interstitial Ag in organosilicate glass (SiCOH) with a CH3/Si ratio of 2/3, E_F at midgap; HSE06 on r²SCAN geometries (remark: not checked against measurements; the glass is a bond-switching model); most stable charge state 1 e
hexagonal silicon carbide (P63mc), As dopant on the Si sublattice at the C core of the 90° Shockley partial on the basal plane, 4H polytype, Burgers vector 1/3⟨1-100⟩, line along ⟨11-20⟩, glide plane (0001), core structure: glide set, with the single-period reconstruction, one defect per 12.3 Å of line; HSE06 on r²SCAN geometries (remark: not checked against measurements); most stable charge state (at the core, Fermi level at mid-gap) 1 e; most stable charge state (in the bulk, Fermi level at mid-gap) 1 e; transition level above the bulk valence band (+1/-1, at the core) 2.35 eV
extra Ti atom in organosilicate glass (SiCOH) with CH2 as a quarter of its bridges, E_F at midgap; r²SCAN+rVV10 on r²SCAN geometries (remark: not checked against measurements; the glass is a bond-switching model); most stable charge state 1 e
GaN (P63mc), F on N's site at the threading mixed (a+c) dislocation, Burgers vector 1/3⟨11-23⟩, line along [0001], glide plane (1-100), lowest core structure found, one defect per 10.4 Å of line; HSE06 on r²SCAN geometries (remark: not checked against measurements); most stable charge state (at the core, Fermi level at mid-gap) 2 e; most stable charge state (in the bulk, Fermi level at mid-gap) 2 e; transition level above the bulk valence band (+2/0, at the core) 1.79 eV; transition level above the bulk valence band (0/-2, at the core) 2.69 eV; transition level above the bulk valence band (+2/0, in the bulk) 2.68 eV
an extra Fe atom in amorphous Si3N4, Fermi level at mid-gap; HSE06 on r²SCAN geometries (remark: not checked against measurements; a learned potential made the glass; the guest binds to a flaw of the glass in some cells); most stable charge state 1 e
Ir_i in amorphous LaAlO3, E_F at midgap; DD-PBE0 on r²SCAN geometries (remark: not checked against measurements; a learned potential made the glass); most stable charge state 1 e
cubic silicon (Fd-3m), Re dopant on the Si lattice site at the Shockley partial with 30° between its line and Burgers vector, Burgers vector 1/6⟨112⟩, line along ⟨110⟩, glide plane (111), core structure: glide set, with its core atoms paired along the line, one defect per 15.4 Å of line; HSE06 on r²SCAN geometries (remark: not checked against measurements); most stable charge state (at the core, Fermi level at mid-gap) -1 e; most stable charge state (in the bulk, Fermi level at mid-gap) -1 e; transition level above the bulk valence band (+1/0, at the core) 0.23 eV; transition level above the bulk valence band (0/-1, at the core) 0.49 eV; transition level above the bulk valence band (0/-1, in the bulk) 0.48 eV
interstitial Ca in amorphous SiOCN containing 11% H, E_F at midgap; PBEsol on r²SCAN geometries (remark: not checked against measurements; the glass is a bond-switching model; no lower charge was tried); most stable charge state 0.00 e